When orthorhombic Ba3SrSn4O12 (Pmm2) ([100] axis strained by +2.4%, remaining dimensions unchanged) is calculated with rigid-ion Morse (force field) (remark: doubtful), the elastic strain energy is 6.626 meV atom⁻¹ and the applied uniaxial stress (σ > 0 for tension) is 6.204 GPa. When hexagonal cesium magnesium trichloride (-1.5% isotropic strain within the (0001) plane) is calculated with DFT-LDA, the elastic strain energy is 2.664 meV atom⁻¹ and the average in-plane normal stress (+ tensile, − compressive) is -1.197 GPa. When monoclinic In3GaP2As2 (Cm) ((010) plane strained biaxially by +1.6%, remaining dimensions unchanged) is calculated with DFT (PBE), the elastic strain energy is 5.460 meV atom⁻¹ and the average in-plane normal stress (+ tensile, − compressive) is 2.042 GPa. We ran TPSS on a nanosheet of lead(II) iodide (isotropic in-plane strain of +2%) and found that its elastic strain energy is 2.489 meV atom⁻¹ and its average in-plane stress σ_2D (+ tensile, − compressive) is 0.313 N/m. We ran DFT-LDA on tetragonal BaSrZr2O6 (P4/mmm) (-1.5% isotropic strain within the (001) plane) and found that its elastic strain energy is 8.470 meV atom⁻¹ and its average in-plane normal stress (+ tensile, − compressive) is -6.536 GPa. We ran PET-OMAD-S (machine-learned potential) on rhombohedral ordered Ge1.5Si1.5N4 (R-3m) (uniaxial strain ε = +1.2% along [0001]) and found that its elastic strain energy is 2.429 meV atom⁻¹ and its applied uniaxial stress (σ > 0 for tension) is 7.091 GPa. We ran MACE-MPA-0 (machine-learned potential) on hexagonal Pt4GeV (P-6m2) (+1.2% isotropic strain within the (0001) plane) and found that its elastic strain energy is 4.501 meV atom⁻¹ and its average in-plane normal stress (+ tensile, − compressive) is 3.857 GPa. When tetragonal Cu2ZnHfSe4 (I-4) (uniaxial strain ε = +2% along [001]) is calculated with MACE-MPA-0 (machine-learned potential), the elastic strain energy is 0.929 meV atom⁻¹ and the applied uniaxial stress (σ > 0 for tension) is 0.633 GPa. We ran PBE+rVV10L on 2H-tin(IV) sulfide (uniaxial strain ε = -3% along [11-20]) and found that its elastic strain energy is 7.955 meV atom⁻¹ and its applied uniaxial stress (σ > 0 for tension) is -3.684 GPa. When LaScAl2O6 (Imm2) (+1.5% uniaxial strain along [001], other dimensions held) is calculated with PET-OMat-S (machine-learned potential), the elastic strain energy is 2.762 meV atom⁻¹ and the applied uniaxial stress (σ > 0 for tension) is 5.470 GPa. When monoclinic Hf2TiS3Se3 (Cm) (-0.75% isotropic strain within the (001) plane) is calculated with rev-vdW-DF2, the elastic strain energy is 1.348 meV atom⁻¹ and the average in-plane normal stress (+ tensile, − compressive) is -1.171 GPa. When rhombohedral LaAlH6 (R-3m) (+0.5% isotropic strain within the (0001) plane) is calculated with MACE-MPA-0+D3(BJ) (machine-learned potential), the elastic strain energy is 0.228 meV atom⁻¹ and the average in-plane normal stress (+ tensile, − compressive) is 0.758 GPa.